DFT results

Calculations on LaCu [Pnma] with DFT (r2SCAN) (remark: metallic, and in good metals electrons carry most of the heat) yield an electronic thermal conductivity from the Wiedemann–Franz law at 300 K of 8.50 W/(m·K), a Debye sound velocity of 1.56 km/s, a maximum sound velocity over all directions of 3.50 km/s, a minimum sound velocity over all directions of 0.95 km/s, a polycrystalline acoustic impedance of 22.1 MRayl and a minimum lattice thermal conductivity at 300 K (Cahill model) of 0.39 W/(m·K).